Computed values

We ran r2SCAN+rVV10 on Cs2K2HgAs2 [R-3m] and found that its electron mass (in the ab plane) is 0.31 m_e and its electron mass (along c) is 0.36 m_e.
We ran r²SCAN on Ce3RhPt2InPb2 [Amm2] and found that its mean Bader basin volume (Ce) is 20.9 Å³, its mean Bader basin volume (Rh) is 21.5 Å³, its mean Bader basin volume (Pt) is 27.5 Å³, its mean Bader basin volume (In) is 21.6 Å³ and its mean Bader basin volume (Pb) is 25.8 Å³.
When Pd2CuAg3 [P-1] is calculated with r²SCAN, the mean Bader basin volume (Pd) is 16.4 Å³, the mean Bader basin volume (Cu) is 12.4 Å³ and the mean Bader basin volume (Ag) is 15.9 Å³.
We ran r2SCAN+rVV10 on K2HfSb2O6 [P-3m1] and found that its formation energy is -2.24 eV/atom.
We ran r²SCAN on NaSrMg2F7 [Imma] and found that its electrons per atom (filled shells, F 2p) is 5.8 and its band centre from the valence band top (filled shells, F 2p) is -1.42 eV.
We ran r2SCAN+U on CoPdRh2O6 [Cmmm] and found that its states at the Fermi level per eV per atom of its element (Co 3d) is 0.049, its states at the Fermi level per eV per atom of its element (Pd 4d) is 0.56, its states at the Fermi level per eV per atom of its element (Rh 4d) is 1.19 and its states at the Fermi level per eV per atom of its element (O 2p) is 0.31.
When CePuBr5 [P21/m] is calculated with r2SCAN+rVV10, the site moments (Ce) is 1.19 μB and the site moments (Pu) is 5.26 μB.
We ran HSE06 on C12H18MoN4O4 [Cc] and found that its computed band gap is 4.60 eV.
We ran r²SCAN on Y6NiIr5 [Cmmm] and found that its computed band gap is 0.00 eV.
When Pd6AgZn5 [Immm] is calculated with r²SCAN, the nearest neighbours (Pd–Zn) is 2.58 Å and the nearest neighbours (Pd–Ag) is 2.75 Å.
When Hf3Fe2Rh [P4/mmm] is calculated with r²SCAN, the formation energy is -0.42 eV/atom.
We ran r²SCAN on MgZrAu [P6_3/mmc] and found that its plasma frequency is 3.96 eV, its rms Fermi velocity is 4.51 ×10⁵ m/s, its resistivity times mean free path is 15.5 ×10⁻¹⁶ Ω m², its lowest plasma frequency is 3.27 eV, its highest plasma frequency is 5.07 eV and its resistivity times mean free path along best axis is 10.5 ×10⁻¹⁶ Ω m².
We ran r²SCAN on Na3LiF4 [Cmmm] and found that its distance to the next valence band is 0.00 eV.
When Na5CuF8 [Cmmm] is calculated with r²SCAN, the hole mass (along c) is 32 m_e and the hole mass (along a) is 39 m_e.
When V3OF11 [Pc] is calculated with r2SCAN+U+rVV10, the volume is 12.1 Å³/atom.
We ran HSE06 on C12H7ClFN3 [P-1] and found that its computed least direct gap is 3.27 eV and its computed band gap with spin-orbit coupling is 3.27 eV.
We ran r²SCAN on Sc2Pt4GaSi3 [P-4m2] and found that its quadrupole coupling size (Ga) is 13.6 MHz and its highest NQR line (Ga) is 6.81 MHz.
We ran r2SCAN+rVV10 on InBi [P4/nmm] and found that its colour CIELAB (L*) is 88, its colour CIELAB (a*) is -1, its colour CIELAB (b*) is 10 and its colour CIELAB (C*) is 10.
When NaCePo2 [R-3m] is calculated with r2SCAN+rVV10, the electron density of states mass is 23 m_e, the effective density of conduction states at 300 K is 2.8e+21 per cm³, the distance to the next conduction band of its spin is 0.00 eV, the hole density of states mass is 29 m_e, the effective density of valence states at 300 K is 3.9e+21 per cm³ and the distance to the next valence band of its spin is 0.49 eV.
When PtCuAg [P3m1] is calculated with r²SCAN, the nearest neighbours (Pt–Cu) is 2.63 Å and the nearest neighbours (Cu–Ag) is 2.69 Å.
We ran r2SCAN+rVV10 on Sc5Te4 [I4/m] and found that its states at the Fermi level is 0.69 per eV per atom.
When NbRhPd2 [I4/mmm] is calculated with r²SCAN, the field gradient Vzz (Pd) is 3.12 ×10²¹ V/m², the field gradient's asymmetry (Pd) is 0.00, the quadrupole coupling size (Pd) is 49.8 MHz and the highest NQR line (Pd) is 14.9 MHz.
We ran r2SCAN+rVV10 on Y4SbTeSe2 [P2/m] and found that its formation energy is -1.77 eV/atom.
We ran r2SCAN+rVV10 on Pb3Ga2Cl8 [C2/m] and found that its formation energy is -1.16 eV/atom.